Calculated properties

Task: estimate the HSE06 result for Ba5Se2S2Te in Cm, no. 8.
Answer: calculated band gap 2.71 eV

Q: What does HSE12s give for a (001)-oriented film of calcium fluorotitanate (CaTiF6) (about 8 Å thick, with H for the outermost F)?
A: The calculated smallest direct gap is 4.872 eV.

Task: estimate the HSE06 result for Pb substituting for Al (3-fold site) in IrAl3 in P63/mmc (1.85% Pb).
Answer: density of states within about 0.4 eV of the Fermi level 0.133 states/eV per atom

Q: What does r2SCAN+SOC give for F incorporated on the B sublattice (F_B) in B27-titanium monoboride (1 in 16)?
A: The density of states within about 0.4 eV of the Fermi level is 0.489 states/eV per atom.

Task: estimate the LDA result for S incorporated on the N sublattice (S_N) (4-fold site) in Li3H3N2 in Pm, no. 6 (1 in 8) (remark: doubtful).
Answer: net spin moment of the cell 0.137 μB and largest spin moment on one atom 0.006 μB

Task: estimate the LDA result for Cl incorporated on the O sublattice (Cl_O) in ruthenium(VI) oxide (RuO3) in P6_322, no. 182 (1 in 18) (remark: doubtful: it includes the strain energy of another functional's geometry).
Answer: substitution energy 1.13 eV

Task: estimate the r2SCAN result for GdRu2B2(010) in Fddd, no. 70 (4.4 Å film).
Answer: surface energy 1.99 J/m2

Task: estimate the WC result for a neutral O vacancy in Ta2VO6 in P-31m (27-atom cell, from the pure elements) (remark: doubtful: it includes the strain energy of another functional's geometry).
Answer: formation energy 6.12 eV

Q: What does r2SCAN+D3(BJ) give for ordered Ba0.25Sr0.75S(110) in P4/mmm, no. 123 (15.2 Å film)?
A: The surface energy is 0.52 J/m2.

Q: What does PBEsol give for the (010) surface of MgHgZnS3 in Imm2 (8.0 Å film)?
A: The ionization energy is 5.84 eV.

Q: What does HSE12 give for a (100)-oriented film of TaRu2Ge (about 8 Å thick (on the ordered crystal's own axes))?
A: The density of states within about 0.2 eV of the Fermi level is 0.521 states/eV per atom.

Task: estimate the LDA result for ScZrFeSiGe in Cm, no. 8 (remark: doubtful: it includes the strain energy of another functional's geometry).
Answer: formation energy -0.85 eV/atom